Calculations on the etch step (*Si)2(*SiBr)SiBr + MeOH(g) → (*Si)2(*SiBr)Si(OCH3) + HBr(g) (MeOH replacing Br) on Si(100)-(2×1), with one Br on each dimer atom (1.18 nm² cell) with r²SCAN+rVV10 yield an equilibrium length of the product's new Si-O bond of 1.63 Å.